PBEsol run on isolated Ru adatom on Mo(110) with 25% Ta in the top layer (remark: not checked against measurements; the added element's arrangement is assumed) finished: hopping barrier along the easiest diffusion direction = 0.909 eV